DFT results

r2SCAN+rVV10 gives La-doped, O-deficient tetragonal Hf0.25Zr0.75O2 (P42/nmc) with La on 12.5% of cation sites and compensating vacancies on 3.12% of O sites (σ = 0, single SQS configuration, Zr21Hf7La4O62) (remark: this method missed its lab check; the tetragonal cell is distorted, and is tetragonal only on average) a mean static permittivity (at fixed strain) of 32.5, a lowest principal static permittivity (at fixed strain) of 28.3, a middle principal static permittivity (at fixed strain) of 31.4 and a highest principal static permittivity (at fixed strain) of 37.7.
LAK with a full core hole on r2SCAN geometries gives an O atom (neighbours Ga at 1.83 Å (which has 4 O), Zn at 1.95 Å (4 O), In at 2.08 Å (6 O); 1.52 Å from the defect) at an O vacancy (charge +2; the missing O was bonded to 2 In and 1 Ga; nearest metals Ga at 2.2 Å, In at 2.3 Å, In at 2.4 Å, Zn at 3.0 Å and In at 3.0 Å) in amorphous In-Ga-Zn-O (In:Ga:Zn = 4:1:1) (broadening = 1 eV, energy calibrated to expt. ZnO peak) (remark: such values missed their lab check; a learned potential made the glass; includes a lasting rearrangement of the glass) an onset of the O K-edge absorption (where the cross-section reaches 0.25 Mb) of 532.11 eV, a centroid of the O K-edge absorption (over 528 to 548 eV) of 538.69 eV, a peak energy of the O K-edge absorption (1st of 4 peaks) of 534.2 eV, a peak energy of the O K-edge absorption (2nd of 4 peaks) of 536.2 eV, a peak energy of the O K-edge absorption (3rd of 4 peaks) of 541.4 eV and a peak energy of the O K-edge absorption (4th of 4 peaks) of 546.6 eV.
r2SCAN+rVV10 gives a C atom (in CO; bonded to O, and to Al of the surface) of the adsorbed product of the step Ni(CO)4 → Ni(CO)3* + CO* on bare Al(111) (coverage 0.91 per nm²) (remark: the product may have lower forms) a bond length C-O of 1.15 Å, a bond length C-Al (to the surface) of 2.01 Å and a height above the adsorbate-free surface's top heavy atom of 2.0 Å.
RPBE gives a single W adatom on Mo(110) with Zn in a quarter of its top layer (remark: not checked against measurements; the added element's arrangement is assumed) a hopping diffusion barrier in the easiest direction of 1.703 eV and a barrier for exchange with a surface atom of 1.082 eV.
LAK on r2SCAN geometries predicts that a Zn atom (neighbours O at 1.96, 1.99, 2.04 and 2.07 Å; nearest metal Ga at 2.62 Å; 3.15 Å from the defect) at an O vacancy holding one H (charge 0; as H on metal; the missing O was bonded to 3 In; nearest metals In at 2.0 Å, In at 2.1 Å, Ga at 2.4 Å, In at 2.6 Å and Ga at 3.1 Å) in amorphous In-Ga-Zn-O (In:Ga:Zn = 2:3:1) (remark: a learned potential made the glass; it may ionize in a larger cell; this form is never the stable one in HSE06) has a net s spin on the atom (in its PAW sphere) of 0.011 electrons, a net p spin on the atom (in its PAW sphere) of 0.022 electrons and a net d spin on the atom (in its PAW sphere) of 0.029 electrons.
r2SCAN+rVV10 gives a freestanding (001)-oriented tetragonal Hf0.5Zr0.5O2 (P42/nmc) thin film with a thickness of 2 cation layers (Miller indices referred to a 3.6 × 3.6 × 5.2 Å cell, alternating Hf and Zr planes, 2 H2O adsorbed per 26 Å² cell on each surface) (remark: not checked against measurements; it may have no barrier to the lower form; sensitive to the arrangement of H; only metastable; the k-mesh can miss a band edge) an ionisation energy (face with the higher vacuum level) of 5.68 eV, an ionisation energy (face with the lower vacuum level) of 5.18 eV, an electron affinity (face with the higher vacuum level) of 1.29 eV, an electron affinity (face with the lower vacuum level) of 0.79 eV and a computed band gap (counting any surface states) of 4.38 eV.
PBEsol predicts that the band of the twist of CH2 bonded to C and O (mixed with the rock of CH3 bonded to C; one mode per cell) at the reacting site after the step O-H* + SiMe3(OEt) → O-SiMe2(OEt)* + CH4 on α-cristobalite SiO2(101) with 4.9 single silanols per nm² (1.6 nm² cell) (remark: not checked against measurements; the product may have lower forms; rough, from few k-points) has an infrared intensity (per cell, summed over both in-plane directions) of 0.9 km/mol.
rev-vdW-DF2//r2SCAN+rVV10 predicts that F2 adsorbed on a free monolayer of WS2 (coverage 0.72 per nm², reacted: split into 2 × F (on S), 1 F-F bond opened) (remark: not checked against measurements; other products may be lower) has a reactive adsorption energy from the gas (negative if exothermic) of -1.66 eV.
LC-ωPBE-D3(BJ)/SMD//B3LYP-D4 predicts that HF-induced Si–N bond scission at the SiF2-NH unit of the silicon nitride model ring SiF2NH(SiH2NH)3 in water (1 M etchant, 3 more waters treated explicitly, associative channel, distinct from the lowest-lying path found) (remark: this method missed its lab check; ωB97M-V's Si-N barriers are far below those from measured etch rates) has a Gibbs energy barrier at 25 °C (largest rise from the reactants or any minimum reached first) of 39.5 kJ/mol.
rev-vdW-DF2 predicts that cyclo[CCCH2CHCHCHCHCH] adsorbed on Rh(100) has a shortest bond from adsorbate C to surface Rh of 2.04 Å and a longest C-C bond length within the adsorbate of 1.53 Å.
r2SCAN + one-dimensional multiphonon theory with HSE06 coupling gives interstitial Pt in alpha-Al2O3 [R-3c] (net spin 0 μB at charge +2 and 1 μB at charge +1) (remark: other routes probably dominate; such values missed their lab check badly, and real capture can be far faster) a direct multiphonon capture cross-section at 300 K (electron capture at charge +2) of 2e-22 cm² and a direct multiphonon capture cross-section at 300 K (hole capture at charge +1) of 2.6e-21 cm².
r2SCAN predicts that an O atom (bonded to 4 In; 3.34 Å from the defect) at an O vacancy (charge 0; the missing O was bonded to 3 In; nearest metals In at 1.6 Å, In at 1.9 Å, In at 2.3 Å, In at 3.3 Å and In at 3.5 Å) in a-InGaO (In:Ga = 2:1) (remark: not checked against measurements; a learned potential made the glass; with the core hole its sign may differ) has an initial-state O 1s binding-energy shift (relative to its element's mean in the defect-free film) of -0.06 eV and an initial-state O 1s binding-energy shift (relative to the same atom without the defect) of 0.04 eV.
rev-vdW-DF2 predicts that the elementary step HCOOH* → COOH* + H* on CH3-covered Ru(0001) with 5.9 preadsorbed CH3 per nm² (slab cell with a surface area of 1.02 nm²) has a C-H distance in the transition state (breaking bond) of 1.34 Å, a magnitude of the transition state's imaginary frequency (rigid slab) of 213 cm-1, a net Bader charge on the adsorbate in the transition state of -0.59 e and a zero-point correction to the forward barrier of -0.11 eV.
HSE06 on r2SCAN geometries gives a Zn atom (neighbours O at 1.99, 2.03, 2.06 and 2.08 Å; H at 1.73 Å; nearest metal In at 2.93 Å; 1.73 Å from the defect) at an O vacancy with one H 2.7 Å away (charge -1; as H on metal; the missing O was bonded to 1 In and 2 Zn; the metals nearest to the vacant site are Zn at 1.2 Å, Zn at 1.8 Å, In at 2.3 Å, Ga at 2.9 Å and Ga at 2.9 Å) in InGaZnO4 in the amorphous state (remark: such values missed their lab check; a learned potential made the glass; metals trap two of the electrons, and in HSE06 such forms are almost never as stable as charge +1) a quadrupole coupling C_Q of ⁶⁷Zn of 19.9 MHz and a field-gradient asymmetry η of 0.60.
RPBE//rev-vdW-DF2 predicts that the reaction Ti(N(CH3)2)2Cl2* → Ti(N(CH3)2)Cl2* + N(CH3)2* on Si-terminated C54-TiSi2(111) precovered with 8.8 Si per nm² (slab cell with a surface area of 1.36 nm²) (remark: DFT didn't follow the whole path; the reactant is unbound in this method, so this means little) has an activation barrier from the adsorbed reactant of 0.35 eV.
optB88-vdW on rev-vdW-DF2 geometries predicts that an ordered monolayer of the thiol C11H25NS (R-SH → RS* + H*, R = 11-aminoundecyl, H* on a surface anion) on (001) face of bare monoclinic WO3 (remark: this kind of calculation missed its lab check; at one density or more, protons moved, so the layer isn't quite the equation's product) has a packing density with the lowest energy per molecule (out of 1.84 and 3.69) of 3.69 molecules/nm².